| formula | space group | functional | volume [Å³ per atom] |
|---|---|---|---|
| Zr2Ni2Si | C2/c | r2SCAN | 15.4 |
| Pd<sub>5</sub>PtGa<sub>2</sub> | Pbam | r2SCAN | 14.7 |
| SrNiZn | P-6m2 | r2SCAN | 22.2 |
| La<sub>3</sub>BeAlS<sub>7</sub> | P6<sub>3</sub> | r2SCAN | 22.5 |